DFT results

gas-phase reaction Hf(MeCp)2(CH3)2 + HOSiH2OSiH2OH → Hf(OSiH2OSiH2OH)(MeCp)2(CH3) + CH4, path: direct proton transfer from the second OH; second reactant: a molecular model of a pair of neighbouring silanols; surface modeled: silica
functional: transition-state theory with Eckart tunneling on r2SCAN-D4//ωB97X-D3(BJ)
remark: not checked against measurements
base-10 logarithm of the limiting high-pressure rate constant k∞ in cm³ molecule⁻¹ s⁻¹ at 100 °C: -19.1
base-10 logarithm of the limiting high-pressure rate constant k∞ in cm³ molecule⁻¹ s⁻¹ at 200 °C: -18.9
base-10 logarithm of the limiting high-pressure rate constant k∞ in cm³ molecule⁻¹ s⁻¹ at 300 °C: -18.7
base-10 logarithm of the limiting high-pressure rate constant k∞ in cm³ molecule⁻¹ s⁻¹ at 400 °C: -18.6

diamond cubic Si (Fd-3m), Sb on Si's site next to Te on Si's site, charge 0, spin 1/2, about C3v symmetry, nucleus: Si with 3 Si at 2.33 to 2.34 Å and 1 Te at 2.57 Å, with the most spin, mean of 3 alike
functional: HSE06
remark: the cell is far too small for this state; the isotropic part lacks core polarization
²⁹Si A-tensor principal component of least magnitude: -2.03 MHz
intermediate-magnitude principal value of the ²⁹Si hyperfine tensor: -2.11 MHz
²⁹Si HF tensor principal value Aii (largest in magnitude): -31.2 MHz